gallium mononitride, N_i-Mn_Ga associate, charge +1, spin 2, about Cs symmetry, nucleus: N with 1 N at 1.27 Å, 2 Ga at 2.01 Å and 1 Mn at 2.03 Å, part of the defect, 2.03 Å from the atom with the most spin by r2SCAN on HSE06 geometries (remark: a state with opposed spins is lower; not HSE06's ground state; in a test radical the isotropic part was over 25% off the all-electron value) => isotropic ¹⁴N hyperfine coupling a 5.26 MHz, axial ¹⁴N hyperfine coupling b (A∥ = a + 2b) 4.00 MHz
wurtzite AlN in P63mc, Mg on Al's site next to a vacancy of N, charge +1, spin 1/2, about Cs symmetry, nucleus: N with 4 Al at 1.84 to 1.92 Å, 1.84 Å from the atom with the most spin, mean of 2 alike by DD-PBE0 on HSE06 geometries => isotropic ¹⁴N hyperfine coupling a 4.58 MHz, axial ¹⁴N hyperfine coupling b (A∥ = a + 2b) 1.28 MHz, quadrupole coupling eQVzz/h of ¹⁴N 0.34 MHz, net spin on the atom (in its Voronoi cell) 0.025 electrons
c-boron nitride, v_B-Si_B associate, charge 0, spin 1, about Cs symmetry, nucleus: N with 3 B at 1.52 to 1.53 Å, with the most spin by PBEsol on HSE06 geometries => isotropic ¹⁴N hyperfine coupling a 18.6 MHz, axial ¹⁴N hyperfine coupling b (A∥ = a + 2b) 15.2 MHz, quadrupole coupling eQVzz/h of ¹⁴N 1.81 MHz, net spin on the atom (in its Voronoi cell) 0.577 electrons